Calculated properties

r²SCAN run on FeAlSi (Fdd2), elements: Al and Fe finished: energy of the cheapest swap of Al and Fe = 2.20 eV